DFT results

luzonite-type Ga0.75Al0.25As, Mo substitutional on Al, an ordered alloy by r²SCAN → minimum Mo–As interatomic distance in charge state +1 2.48 angstrom, Mo off-site displacement, q = +1 0.01 angstrom, minimum Mo–As interatomic distance in charge state -1 2.44 angstrom, Mo off-site displacement, q = -1 0.01 angstrom